DFT results

compound	case	functional	Wiberg bond order between the central In and the leaving As	IAO partial charge of the central In [e]	leaving As atom charge (IAO) [e]
first TS of the aqueous In(OH)₂(H₂O)-AsH₂ + HF reaction (In-As bond breaking, cluster model of InAs)	6 further explicit waters, etchant at 1 mol/L, a path on which the metal first binds the new group; at this point: H transfer	ωB97M-V/SMD//B3LYP-D4	0.72	1.40	0.11
intermediate for In-As bond breaking in In(OH)₂(H₂O)-AsH₂, a molecular cluster model of InAs, under acid hydrolysis by H₃O⁺ in water	1 further explicit water, etchant at 1 mol/L, hydrolysis; at this point: with the bond whole and no new group other than water on the metal	ωB97M-V/SMD//B3LYP-D4	0.62	1.49	0.34